First-principles data

CuW$_{2}$O$_{6}$ (space group Immm)
functional: r2SCAN
atomic volume: 11.5 Å3/atom